Computed values

Formula	Space group	Method	Formation energy [eV/atom]
Ac2CoMnO6	P-1	r²SCAN+U	-2.9
FeIr2	Immm	r2SCAN meta-GGA	0.0